First-principles data

Task: estimate the r2SCAN result for Sr2OSe (Pmmn).
Answer: net magnetic moment 0.0 μB/atom

Task: estimate the OFR2 result for Bi2Ni (P63/mmc, #194).
Answer: calculated band gap 0.0 eV

Task: estimate the r2SCAN result for the Pt2Ti5B8 (001) surface (Pmmm, #47).
Answer: adsorption energy of H by r2SCAN -0.79 eV, adsorption energy of OH by r2SCAN -0.47 eV and adsorption energy of H less that of OH by r2SCAN -0.31 eV

Task: estimate the HSE06 result for Bi3Sb5O12 (I-43m, #217).
Answer: calculated least direct gap 3.89 eV

Task: estimate the r2SCAN result for the (01-12) surface of MgHfO3 (R-3).
Answer: adsorption energy of F by the try's functional 0.01 eV

Task: estimate the r2SCAN+rVV10 result for sodium bismuth sulfide (NaBiS2) (C2/m, #12).
Answer: volume 23 Å³/atom

Task: estimate the r2SCAN result for the Sc2GeS (10-14) surface (R-3m, #166).
Answer: work function 4.0 eV

Task: estimate the HSE06 result for CaInGaO4 (Pnma).
Answer: calculated band gap 4.0 eV